Computed values

Calculations on Sn3SeTe2 (space group P-3m1) with HSE06 (remark: doubtful: the k-points may have missed a band edge, or a crossing of bands) yield a calculated electronic gap between occupied and empty levels of 0.081 eV. With PBEsol, we obtain for Zn substituting for Al (site 2 of 3) in Ga3Al3PSb5 (space group P3m1) (1 in 9) a calculated electronic gap between occupied and empty levels of 0.000 eV. With LDA, we obtain for a neutral Sn interstitial in SnSi3 (space group P3m1) (36-atom cell) a calculated electronic gap between occupied and empty levels of 0.000 eV. Calculations on a Se_N center in cubic Ga4PN3 (space group No. 215) (1 in 12) with PBE yield a calculated electronic gap between occupied and empty levels of 0.000 eV. With PBEsol, we obtain for Ga substituting for Si (site 4 of 13) in Ge3Si13 (space group P1) (1 in 26) a calculated electronic gap between occupied and empty levels of 0.000 eV. With PBEsol, we obtain for tetragonal zirconium silicon sulfide (space group No. 129) a calculated electronic gap between occupied and empty levels of 0.000 eV. Calculations on a N_O center (site 3 of 3) in orthorhombic ditantalum pentoxide (space group No. 65) (10% N) with HSE06@PBE yield a calculated electronic gap between occupied and empty levels of 2.377 eV, a total magnetic moment per cell of 1 μ_B and a largest atomic spin magnetic moment of 0.240 μ_B. Calculations on a Bi_Zr center in trigonal Ti2ZrS6 (space group No. 164) (1 in 4) with vdW-DF yield a calculated electronic gap between occupied and empty levels of 0.000 eV. With PBEsol, we obtain for a S_Sb center in LiGaGe-type lithium zinc antimonide (12.5% S) a calculated electronic gap between occupied and empty levels of 0.000 eV. With rev-vdW-DF2, we obtain for P substituting for Te (next to 3 Sb) in GeSb2Se2Te2 (space group R3m) (1 in 8) a calculated electronic gap between occupied and empty levels of 0.000 eV. With GFN1-xTB (tight binding), we obtain for a Cl_Se center (site 4 of 5) in trigonal W3MoS3Se5 (space group No. 156) (1 in 15) a calculated electronic gap between occupied and empty levels of 0.000 eV. Calculations on S substituting for Te (next to 2 Hf and 1 Te) in a sheet of HfTe5 (5% S) with PBE (remark: doubtful: the k-points may have missed a band edge, or a crossing of bands) yield a calculated electronic gap between occupied and empty levels of 0.060 eV. Calculations on Ga substituting for Li in Li3NbS4 (space group P-43m) (4.17% Ga) with vdW-DF-cx yield a calculated electronic gap between occupied and empty levels of 1.338 eV. With LDA, we obtain for a Sn_In center in tetragonal InGa2Sb3 (space group No. 119) (1 in 5) a calculated electronic gap between occupied and empty levels of 0.000 eV. Calculations on a neutral In_As center in cubic In4AsP3 (space group No. 215) (32-atom cell) with HSE06 yield a calculated electronic gap between occupied and empty levels of 0.000 eV. Calculations on a neutral Va_O center in tetragonal bismuth oxyselenide (space group No. 139) (25-atom cell) with PW91 yield a calculated electronic gap between occupied and empty levels of 0.652 eV. With PBE0+D3(BJ)-ATM, we obtain for N substituting for O (next to 2 Si) in TiSi2O6 (space group C222) (4.17% N) a calculated electronic gap between occupied and empty levels of 3.397 eV, a total magnetic moment per cell of 1 μ_B and a largest atomic spin magnetic moment of 0.534 μ_B. With PBE0, we obtain for a neutral Va_Al center in trigonal In2GaAlN4 (space group No. 156) (32-atom cell) a calculated electronic gap between occupied and empty levels of 1.839 eV, a total magnetic moment per cell of 3 μ_B and a largest atomic spin magnetic moment of 0.656 μ_B. Calculations on a Pb_In center in orthorhombic indium(II) sulfide (space group No. 58) (6.25% Pb) with PBEsol (remark: doubtful: it relaxed to a cell whose proportions differ from the given one's by over 8%) yield a calculated electronic gap between occupied and empty levels of 0.000 eV. Calculations on a Si_Sb center in trigonal In3P2Sb (space group No. 156) (1 in 4) with r²SCANh yield a calculated electronic gap between occupied and empty levels of 0.000 eV. With PBE+D3, we obtain for Ge substituting for Ga (next to 1 Ga and 3 S) in Ga2SeS (space group P-6m2) (1 in 16) a calculated electronic gap between occupied and empty levels of 0.000 eV. Calculations on a Ga_Si center (site 2 of 2) in rhombohedral Ge5Si (space group No. 146) (1 in 4) with GFN1-xTB (tight binding) yield a calculated electronic gap between occupied and empty levels of 0.000 eV. With HSE06@PBE, we obtain for a N_O center (site 1 of 2) in rhombohedral Ga3AlO6 (space group No. 146) (8.33% N) a calculated electronic gap between occupied and empty levels of 2.198 eV, a total magnetic moment per cell of 1 μ_B and a largest atomic spin magnetic moment of 0.271 μ_B. Calculations on trigonal TiSnSe4 (space group No. 156) with optB88-vdW yield a calculated electronic gap between occupied and empty levels of 0.102 eV.